## initially bare TiN(100), then modified (added O: 5.6 per nm²), recoil ejection of TiO2 from the surface, kick along the outward normal to the group TiO2 as a whole with ligands that it shared with its neighbours, which has 2 Ti-N and 2 O-Ti bonds to the surface and whose Ti lies 1.04 Å below the highest atom, 0.71 nm² cell at 0 K
PBEsol on r2SCAN geometries results
remark: not checked against measurements
single-point removal energy of neutral TiO2 with no geometry optimization: 11.74 eV

## decomposition of NbF5* to NbF4* + F* over silicon-terminated NbSi2(10-12) with preadsorbed iodine (5.2 atoms/nm²), cell cross-section 1.53 nm^2
harmonic transition-state theory on optB88-vdW//rev-vdW-DF2 results
remark: the same calculation in rev-vdW-DF2 missed its lab check on clean surfaces' barriers; any barrier to entering the layer is left out; the saddle is mainly another motion than the bond's breaking; may be too fast, as any rise to the separated fragments isn't counted
log10 of the reactive sticking probability at 300 °C, assuming no blocking by the layer: -1.6